Computed values

[DFT-r2SCAN] Ta-Ru-Sn compound Ta₅Ru₆Sn (P2/m, monoclinic): plasma frequency = 3.18 eV, rms Fermi velocity = 3.36 ×10⁵ m/s, resistivity times mean free path = 17.7 ×10⁻¹⁶ Ω m², lowest plasma frequency = 2.33 eV, highest plasma frequency = 3.69 eV, resistivity times mean free path along best axis = 14.7 ×10⁻¹⁶ Ω m²
[DFT-r2SCAN] Sc-Pt-Au compound Sc₃PtAu₂ (P4/mmm, tetragonal): states at the Fermi level per eV per atom of its element (Sc 3d) = 0.67, states at the Fermi level per eV per atom of its element (Pt 5d) = 0.23, states at the Fermi level per eV per atom of its element (Au 5d) = 0.093
[r2SCAN+rVV10] lithium thallium lead iodide LiTlPbI₄ (P2₁/m, monoclinic): electrons per atom (filled shells, Tl 6s) = 2.0, band centre from the valence band top (filled shells, Tl 6s) = -3.94 eV, electrons per atom (filled shells, Tl 6p) = 0.9, electrons per atom (filled shells, Pb 6s) = 2.0, band centre from the valence band top (filled shells, Pb 6s) = -7.04 eV, electrons per atom (filled shells, Pb 6p) = 1.5
[r2SCAN+U] PbNi6Mn2Te3O18 (P63/m): mean Bader charge (Pb) = 1.50 e, mean Bader charge (Ni) = 1.32 e, mean Bader charge (Mn) = 1.59 e, mean Bader charge (Te) = 3.37 e, mean Bader charge (O) = -1.26 e